Computed values

GGA-PBE predicts that orthorhombic HfN3NbZr (Imm2) has a density of electronic states g(E) within roughly 0.4 eV on either side of the Fermi level of 0.347 states/eV per atom.
optB86b-vdW gives a (100)-oriented surface of rutile O2Ti (P4_2/mnm) (7.0 Å thick) an E_vac − E_CBM of 5.91 eV. Experiment gives O2Ti (rutile, P42/mnm) an electron affinity of 4 eV.